Calculated properties

Q: What does PET-OMat-S (machine-learned potential) give for AlGaN₂ (space group Pmn2₁)?
A: The volume is 11.2 Å³/atom.

Task: estimate the DFT (PBEsol) result for Cd₂SSeTe₂Zn₂ (space group Pm) (remark: doubtful: the gap is so narrow that the bands may be crossed or inverted).
Answer: computed bandgap energy 0.13 eV

Q: What does DFT (r2SCAN) give for TiRuCoP2 (space group I-4m2) (on the lattice of ScRuCoP2)?
A: The mean nearest-neighbour distance is 2.370 angstrom and the mean Ti-site bond distance (CN = 16) is 2.964 angstrom.

Task: estimate the HSEsol result for BaCdMgSb₂ (space group F222).
Answer: volume 29.8 Å³/atom

Task: estimate the PBEsol+DMFT result for ZrVS4 (space group Cm).
Answer: largest local d moment surviving at long times in the paramagnet 0.846 Bohr magnetons, largest unscreened (instantaneous) d-shell local moment 1.889 Bohr magnetons and quasiparticle mass renormalisation 1.818

Task: estimate the r2SCAN0 result for SrAg2SiS4 (space group I222).
Answer: volume 21.9 Å³/atom

Q: What does r2SCAN+rVV10 give for MoTe2 (space group P-6m2) (+1% biaxial strain in the (0001) plane)?
A: The lattice strain Δd/d0 of the (0001) planes is -0.356 %.

Q: What does rVV10 give for Al₂AsIn₃N₄ (space group R3m) (-3% (101̄0) biaxial strain)?
A: The density of electronic states g(E) within roughly 0.2 eV on either side of the Fermi level is 0.058 states/eV per atom.

Task: estimate the DFT (r2SCAN) result for Ba₂OTe (space group P4/nmm).
Answer: ΔHf -2.51 eV per atom

Task: estimate the PBEsol+DMFT result for Ta2W2Ti (space group P-1).
Answer: largest local d moment surviving at long times in the paramagnet 0.190 Bohr magnetons, largest unscreened (instantaneous) d-shell local moment 1.612 Bohr magnetons and quasiparticle mass renormalisation 1.066

Task: estimate the DFT (r2SCAN) result for InNbSn (space group Cmcm).
Answer: density of electronic states g(E) within roughly 0.2 eV on either side of the Fermi level 0.335 states/eV per atom

Q: What does DFT (PBEsol) give for Ag₂Al₂La (space group I4/mmm)?
A: The volume is 20.9 Å³/atom.

Q: What does vdW-DF-cx give for Zr3Ag2AuAl3 (space group P-62m)?
A: The volume is 18.5 Å³/atom.

Q: What does r2SCAN+D3(BJ) give for BiSb3P4Se4 (space group P1) (on the lattice of BiSb3P4S4)?
A: The min. optical phonon freq. at Γ (imag. as negative) is 22.60 cm^-1.

Task: estimate the DFT (r2SCAN) result for LiNbO3-type MgO₃Ti (space group R3c) (+2% strain along [112̄0], no Poisson relaxation).
Answer: computed direct band gap 4.019 eV
Experimentally, unstrained MgO3Ti (geikielite, R-3) has a band gap of 3.7 eV.

Task: estimate the rev-vdW-DF2 result for CaLiP (space group P6₃/mmc).
Answer: min. optical phonon freq. at Γ (imag. as negative) 101.5 cm^-1